| Crystal | Symmetry | System | Theory | Surface energy γ [J/m²] |
|---|---|---|---|---|
| Y15ScAu16 | Fm-3m | (111) surface | PBEsol | 1.23 |
| AgZn3InS5 | #1 | (010) slab | r2SCAN | 0.38 |
| CaMo2O4 | #227 | (311) slab | r2SCAN+U+rVV10 | 1.70 |
| Zr6ZnGa | #200 | (100) slab | r2SCAN | 1.82 |
| MnIrAl2 | P4/mmm | (102) surface | r2SCAN | 1.67 |
| UNiGa5 | #123 | (112) slab | r2SCAN | 1.23 |
| SrCa2Ti2O7 | #139 | (101) slab | r2SCAN | 1.14 |
| ordered CdTe0.2Se0.8 | #82 | (312) slab | r2SCAN+rVV10 | 0.45 |